DFT results

Within PBEsol, Cu₃InSe₄ (I-42m, tetragonal) is found to have a lowest zone-center optical phonon frequency (negative if imaginary) of 64.13 cm-1.
The point defect O_Cl (next to 1 Mg and 2 Mn) in a sheet of Mg₂MnCl₆ (1/18 substitution) was studied in HSE06 (remark: doubtful: it includes the strain energy of another functional's geometry), where its substitution energy equals 1.1 eV.
V3Rh7 (C2/m) was studied in HSEsol, where its D(E) averaged from about 0.2 eV below to about 0.2 eV above E_F equals 0.521 states/eV per atom.
Within r2SCAN, the point defect Ir_Pt in PtAgF₄ (Fmmm, orthorhombic) (1/4 substitution) is found to have a D(E) averaged from about 0.4 eV below to about 0.4 eV above E_F of 0.651 states/eV per atom, a spin polarization near the Fermi level of -48.62 %, a total magnetization of the cell of 4.992 Bohr magnetons and a max. atomic spin moment m_s of 1.776 Bohr magnetons.
Within r2SCAN, the point defect V_W⁰ in W₂TiMoTe₈ (P1, triclinic) (24-atom supercell, referenced to the pure elements) (remark: doubtful: it includes the strain energy of another functional's geometry) is found to have a formation energy E_f of 2.5 eV.
ZnAl₃ (C2/m, monoclinic) was studied in r2SCAN, where its calculated E_gap equals 0.0 eV.
The point defect Liᵢ⁰ in Ga₂Al₄AsSb₅ (Pmm2, orthorhombic) (24-atom supercell, referenced to the pure elements) was studied in PET-OMAD-S+D3(BJ) (machine-learned potential), where its formation energy E_f equals -0.7 eV.
Within PBEsol, BaIn₄Bi₂(001) (P4₂/mnm, tetragonal) (8.0 Å thick film) is found to have a calculated E_gap of 0.0 eV.
Within HSE06, Ge2Si7C (Imm2) is found to have an enthalpy of formation of 0.2 eV atom⁻¹.
When Mg2SiO4 (forsterite, olivine, Pnma) is measured, the band gap is 8.8 eV (approximate). wadsleyite (Mg2SiO4) (Imma) was studied in sX-LDA, where its calculated largest energy gap near the Fermi level equals 6.319 eV and its calculated energy gap between occupied and unoccupied states equals 6.319 eV.
The point defect Na_Ca in CaGa₂O₄ (Fd-3m, cubic) (1/4 substitution) was studied in PET-OMat-S (machine-learned potential), where its substitution energy equals 4.3 eV.
Within r2SCANh, Si2S (P21/m) is found to have a calculated E_gap of 0.7 eV.
CuCdGaS₃(010) (Cm, monoclinic) (3.8 Å thick film) was studied in r2SCAN, where its ionization energy equals 5.4 eV.
Sr2ZrMnO6 (Fm-3m) was studied in HSE06 (remark: not the ground state), where its K_0 equals 184 GPa.
Within PBEsol, the point defect V_Mn⁰ in brownmillerite-type Sr₂MnGaO₅ (36-atom supercell, referenced to the pure elements) is found to have a formation energy E_f of 3.2 eV.
The (010) surface of Pt3Cu2In (Cmmm) (6.0 Å film) was studied in BEEF-vdW, where its work function equals 5.1 eV.
Within r2SCAN+D3(BJ), ordered HfS₁.₇₅Se₀.₂₅ (Cm, monoclinic) is found to have an avg. interlayer spacing of 5.936 Å.
PtNi₂Cu₃ (P-6m2, hexagonal) was studied in EAM (force field), where its arithmetic mean of the Voigt and Reuss shear moduli equals 50.71 GPa, its isotropic Young's modulus in the Voigt–Reuss–Hill (VRH) scheme equals 135.7 GPa, its c11 equals 232.4 GPa, its c12 equals 132.5 GPa, its c13 equals 76.74 GPa and its c33 equals 229.2 GPa.
Within PBEsol, YCuSe₂(11-20) (P3m1, trigonal) (4.0 Å thick film) is found to have an ionization energy of 5.1 eV.
Within PBEsol, Ti₅O₂ (C2/c, monoclinic) is found to have a calculated E_gap of 0.0 eV.
Within PBEsol, L10 CoNi(110) (6.9 Å thick film) is found to have a D(E) averaged from about 0.2 eV below to about 0.2 eV above E_F of 1.319 states/eV per atom, a spin polarization near the Fermi level of -71.20 % and a max. atomic spin moment m_s of 1.921 Bohr magnetons.
Zn₃Se₂Te(010) (Cc, monoclinic) (6.1 Å thick film) was studied in PBEsol, where its electron affinity equals 3.7 eV.
L21 ZrNi₂In(110) (4.4 Å thick film) was studied in PBEsol, where its surface energy γ equals 1.7 J/m2.
Within HSE06, the point defect Sb_Zn in Ti₂ZnN MAX phase (1/8 substitution) is found to have a substitution energy of -1.2 eV.